DFT results

Calculations on a neutral Ge monovacancy (site 1 of 5) in Ge5Si7C4 (P1) (32-atom cell, chemical potentials of the pure elements) with DFT (PBEsol) (remark: doubtful: a label or description may not fit the structure that was computed) yield a formation energy of 0.09 eV.

Calculations on the (10-11) surface of Ru2IrO6 (P-3m1) (11.2 Å film) with HSE06 hybrid DFT (remark: doubtful) yield an electron affinity of 6.30 eV.

With PBE0-1/3, we obtain for Nb-site Ti (site 2 of 4) in VNb4O12 (P1) (substituted fraction x = 1/8) a calculated widest gap near the Fermi level of 4.572 eV, a calculated gap between filled and empty levels of 4.572 eV, a net spin moment of the cell of 1 μB and a largest spin moment on one atom of 0.818 μB.

Calculations on an isolated sheet of Hf2SnSe5Te (Cm) (thickness 1 layer) with DFT-LDA yield a calculated band gap of 0.00 eV.

Calculations on Zr substituting for Ti in LiNbO3-type ZnTiO3 (R3c) (1 in 8) with r2SCAN meta-GGA yield a lattice constant a of 5.110 Å, a lattice constant c of 13.85 Å, a mean distance from the doped site to its 3 nearest neighbours of 2.022 Å and a change in volume per atom of 1.826 %.

Calculations on YbNi2AsP (Fmm2) with MACE-MPA-0 (machine-learned potential) yield a shear modulus (Hill average) of 52.53 GPa, a Young's modulus (Hill average) of 135.6 GPa, an energy of mixing from YbNi2P2 and YbNi2As2 in the I4/mmm structure of 2.915 meV/atom, a Poisson's ratio (Hill average) of 0.291, a longitudinal speed of sound in a polycrystal of 4.524 km/s and a transverse speed of sound in a polycrystal of 2.458 km/s.

With r2SCAN meta-GGA, we obtain for Mn-site Co in LaMnAl3 (R-3m) (substituted fraction x = 1/7) a density of states within about 0.4 eV of the Fermi level of 0.333 states/eV per atom.

Calculations on Mg-site Ta in MgC2 (magnesium acetylide) (P42/mnm) (substituted fraction x = 1/16) with MACE-MPA-0 (machine-learned potential) yield a substitution energy of 0.83 eV.

With DFT (PBEsol), we obtain for Sc3AsSe2 (C2/m) a density of states within about 0.4 eV of the Fermi level of 0.476 states/eV per atom, a shear modulus (Hill average) of 51.79 GPa, a Young's modulus (Hill average) of 130.3 GPa, a Poisson's ratio (Hill average) of 0.258, a longitudinal speed of sound in a polycrystal of 5.550 km/s and a transverse speed of sound in a polycrystal of 3.168 km/s.

Calculations on P substituting for N (site 3 of 3) in Ti6CN5 (P-3m1) (1 in 20) with GAM (remark: doubtful: it includes the strain energy of another functional's geometry) yield a substitution energy of 2.88 eV.

Calculations on Sr4Sn2Sb3P (Cm) with DFT (PBEsol) yield an energy of mixing from Sr2SnSb2 and Sr2SnP2 in the Cmc21 structure of 25.60 meV/atom.

Calculations on V5CrPd2 (P-4m2) with r2SCAN meta-GGA (remark: doubtful) yield a volume of 13.8 Å³/atom.